First-principles data

Si2H6 adsorbed on Si-terminated C54-TiSi2(111) precovered with 5.9 I per nm², 1.36 nm² cell by rev-vdW-DF2 (remark: the layer has a lower arrangement that the search missed) => largest Si-H bond length inside the adsorbate 1.50 angstrom, r(Si–Si) within the adsorbate 2.35 angstrom